Ca2RhCuGa intermetallic in Imm2 by r2SCAN → electrons per atom (filled shells, Ga 4p) 2.8, band centre from the Fermi level (filled shells, Ga 4p) -2.57 eV
Ba2B5O9(OH) in P2_1/c by r2SCAN → electrons per atom (filled shells, O 2p) 5.0, band centre from the valence band top (filled shells, O 2p) -2.84 eV